Computed values

1. α-cristobalite SiO₂(101) with a single-silanol density of 4.9 nm⁻², band of the Si-O stretch of OH bonded to Hf and Si (mixed with the torsion of OH bonded to Si; 2 modes per cell) at the reacting site before the step Hf-O-H* + ZnEt2 → Hf-O-ZnEt* + C2H6 (earlier: HfCl4 binds at O-H and loses Cl as HCl, then H2O replaces the grafted group's Cl with OH, releasing HCl (three times)), 1.6 nm² cell: rev-vdW-DF2 (remark: such values missed their lab check in r2SCAN+rVV10) intensity-weighted mean harmonic frequency 821 cm-1
2. ferroelectric orthorhombic HfO₂, complex formed by a Ti dopant on a Hf site and a Si dopant on a Hf site, charge 0, C1 symmetry, local vibrational mode: the only one, mostly of atoms other than the defect's Si: RPBE at r²SCAN's lattice (remark: its lab check passed, but had no case like this; may lie within the host's longitudinal optical band) mode frequency (harmonic) 806 cm-1